Simulation summary

- Ba2SrSc (F-43m): AM05+SOC mean atomic volume 44.6 A^3/atom
- tetragonal Bi<sub>2</sub>O<sub>2</sub>Te (I4/mmm): LDA mean atomic volume 19.3 A^3/atom
- trigonal GaAl<sub>5</sub>PAs<sub>5</sub> (P3m1), biaxial ε<sub>∥</sub> = -2.4%, (0001) plane: PET-OMAD-S (machine-learned potential) mean atomic volume 21.6 A^3/atom
- tetragonal Sr<sub>2</sub>ZnAl<sub>7</sub> (P-4m2): LDA mean atomic volume 20.8 A^3/atom
- monoclinic Rh<sub>4</sub>As<sub>4</sub>Te<sub>3</sub>S (Cm): HSE06 mean atomic volume 19.3 A^3/atom
- orthorhombic TiNiGe (Pnma), biaxial ε<sub>∥</sub> = +0.75%, (001) plane: rev-vdW-DF2 mean atomic volume 14.1 A^3/atom
- Cu2CdSnSeTe3 (Cm), -3% uniaxial strain along [010]: HSE06 mean atomic volume 28.7 A^3/atom
- orthorhombic Be<sub>2</sub>PN<sub>3</sub> (Cmc2<sub>1</sub>), pressure: 10 GPa: HSE06 mean atomic volume 7.4 A^3/atom
- tetragonal LiCu<sub>2</sub>BiS<sub>4</sub> (I-42m): HSE06 mean atomic volume 21.1 A^3/atom
- orthorhombic La<sub>2</sub>Rh<sub>4</sub>Zn<sub>5</sub>In (Cmmm): PET-OMat-S (machine-learned potential) mean atomic volume 18.6 A^3/atom
- LaBiSc2O6 (No. 44): SevenNet-0+D3(BJ) (machine-learned potential) mean atomic volume 13.2 A^3/atom
- tetragonal AgIn<sub>5</sub> (P4/mmm): PBEsol mean atomic volume 23.7 A^3/atom